With LDA, we obtain for the MgPb3S4(11-20) surface [R-3m, no. 166] (8.1 Å film) a computed minimum direct energy gap of 1.563 eV. With rVV10, we obtain for a sheet of SnHfSe3 [P21/m, no. 11] (2 layers) a computed minimum direct energy gap of 0.326 eV. With r²SCAN+D4, we obtain for LaInOSe2 [P4/nmm] a computed minimum direct energy gap of 1.319 eV. With r2SCAN, we obtain for Sr8N4O [F-43m, no. 216] a computed minimum direct energy gap of 0.774 eV.